Calculations on TiNb3S6 in P6322 with r2SCAN (remark: the magnetic order is undecided) yield a net magnetic moment μ of 0.10 μB per atom.

Calculations on WSe5 in P1 with r2SCAN+rVV10 yield a crystallographic density Dx of 6.09 g cm⁻³, an energy above the convex hull of competing phases of 33 meV/atom and a cohesive energy of the solid of 3.93 eV/atom.

With r2SCAN, we obtain for CuGa3O6 in P2_1/m a highest magnetic moment on any atom of 1.04 Bohr magnetons, a net magnetization of 0.00 T and an energy by which FM order is favored over the best competing order of -5 meV per magnetic atom.

Calculations on Si3O4 in C2 with r2SCAN yield a calculated band-gap energy of 1.46 eV.

Calculations on Mg5Ni3O8 in I4/mmm with r2SCAN, Reuss's bound at 300 K yield a Reuss bulk modulus KR at 300 K (r2SCAN) of 175.3 GPa.

With the RPA on a reaction (on r2SCAN's orbitals), we obtain for pyrite-type ruthenium ditelluride a RPA energy change for loss of Te as the solid element of 0.64 eV per Te atom.

Calculations on nickel orthotitanate (Ni2TiO4) in Cmmm with r2SCAN+U yield a highest magnetic moment on any atom of 1.67 Bohr magnetons, a net magnetization of 0.00 T and an energy by which FM order is favored over the best competing order of -92 meV per magnetic atom.

With r2SCAN, we obtain for W2SiO6 in P-3m1 a V/N of 13.0 Å^3/atom.

With r2SCAN, we obtain for the (010) face of CsMn4SbS3 in Cmcm an IP of 3.03 eV.

Calculations on Co11Pt4Ge in I4/mmm with r2SCAN yield a net magnetic moment μ of 1.36 μB per atom.

Calculations on IrTaO5 in Cmmm with r2SCAN+rVV10 yield a V/N of 11.7 Å^3/atom.

Calculations on CuAsF5 in P21 with r2SCAN+rVV10 yield a highest magnetic moment on any atom of 0.73 Bohr magnetons, a net magnetization of 0.00 T and an energy by which FM order is favored over the best competing order of -28 meV per magnetic atom.

Calculations on iridium(IV) oxide (IrO2) in Pnma with r2SCAN yield a crystallographic density Dx of 10.84 g cm⁻³, a cohesive energy of the solid of 5.08 eV/atom and a N(EF) of 0.551 per eV per atom. As measured, IrO2 (tetragonal, P42/mnm) has a density of 11.66 g/cm³ and a cohesive energy of 4.6736 eV per atom (0 K).

Calculations on Sc2MoO6 in Pbca with r2SCAN yield a crystallographic density Dx of 4.61 g cm⁻³, an energy above the convex hull of competing phases of 13 meV/atom and a cohesive energy of the solid of 6.51 eV/atom.

With r2SCAN+rVV10, we obtain for ordered GeSe0.5S0.5 in P2_1/m a ΔHf of -0.22 eV/atom.

Calculations on Na3FeAs2 in Ibam with HSE06 yield a calculated min. direct gap of 1.40 eV.